1. CsCl-type TiFe (111), outermost layer a half layer of Fe, subsurface Ti: r²SCAN outer atoms move out from slab middle (Fe) -0.39 Å
2. dysprosium chromate zircon (110), outermost layer 2 O, subsurface DyCr: r²SCAN outer atoms move out from slab middle (O) 0.04 Å
3. parawollastonite (calcium metasilicate) (P2_1/c), (001) slab, outermost layer O, subsurface Ca and SiO: r²SCAN outer atoms move out from slab middle (O) -0.15 Å
4. CoNi3 (10-14) (R-3m), outermost layer CoNi3, subsurface CoNi3: r²SCAN outer atoms move out from slab middle (Ni) -0.02 Å, outer atoms move out from slab middle (Co) -0.06 Å